## amorphous SiO2 with 4.1 OH per 100 Å² of surface, reaction O-[C4H12NSi]* + Mo(NtBu)2(NMe2)2 → O-Mo(NtBu)2(NMe2)* + [C4H12NSi]NMe2 (Mo(NtBu)2(NMe2)2 = bis(tert-butylimido)bis(dimethylamido)molybdenum) at a full inhibitor layer of bis(dimethylamino)dimethylsilane (bound by SiMe2(NMe2)2 + H* → SiC4H12N* + C2H7N; 2.1 per nm²), less one molecule per cell,, 10 Pa gas pressure, 1.45 nm² cell
transition-state theory on r2SCAN+rVV10 results
remark: not checked against measurements; one patch of a glass that a learned potential made; the reference layer relaxed to a lower form; the slab has a lower form; with estimated vibrations
log10 of the net rate per site in s⁻¹, ignoring competing reactions (150 °C): -17.7
log10 of the net rate per site in s⁻¹, ignoring competing reactions (250 °C): -15.8
log10 of the net rate per site in s⁻¹, ignoring competing reactions (350 °C): -14.6

## bare Ru(0001), reaction MoO2Cl2 → MoO2Cl2* (between the inhibitors) at a full inhibitor layer of bis(dimethylamino)dimethylsilane (bound by SiMe2(NMe2)2 → SiC6H17N2* + ½ H2; 1.9 per nm²), 1.57 nm² cell, gas at 10 Pa
transition-state theory on rev-vdW-DF2//r2SCAN+rVV10 results
remark: not checked against measurements; from a constrained structure, not a true saddle; the adsorbed precursor is ionized, so this holds only at about one per cell; the inhibitors move aside, over an unknown barrier; the top may be a constrained point on the way into the layer; with estimated vibrations
log10 of the net rate per site in s⁻¹, ignoring competing reactions (250 °C): 4.0
log10 of the net rate per site in s⁻¹, ignoring competing reactions (400 °C): 2.8
log10 of the net rate per site in s⁻¹, ignoring competing reactions (550 °C): 0.0